DFT results

With r2SCAN, we obtain for orthorhombic barium palladium titanium oxide (Ba₆PdTi₂O₁₁) (Immm, orthorhombic) a formation energy of -2.94 eV per atom. With r2SCAN+U, we obtain for monoclinic TlBiNiMnO₆ (Pc, monoclinic) a shear modulus of 75 GPa and a Young's modulus of 196 GPa. With r2SCAN, we obtain for GeF3 (Pm-3m) a net magnetic moment of 0.00 μB per atom. With Boltzmann transport at a constant relaxation time (r2SCAN's bands fitted to HSE06's, with spin-orbit coupling), we obtain for wurtzite HgTe a complexity factor with 10²⁰ holes per cm³ at 300 K of 1.1. Calculations on trigonal LiLu₄MgPt₄Bi₅ (P3m1, trigonal) with r2SCAN yield a bulk modulus of 79 GPa. Calculations on rhombohedral Co₂Ge₃Te₃ (R-3, rhombohedral) with HSE06 yield a theoretical least direct gap of 0.90 eV. Calculations on tetragonal ZrNb₇ intermetallic (P4/mmm, tetragonal) with r2SCAN yield a formation energy of 0.05 eV per atom. With r2SCAN+rVV10, we obtain for the (100) surface of TlAuS2 (I-42d) (remark: perhaps lowered by a distortion) a surface energy of 0.42 J/m².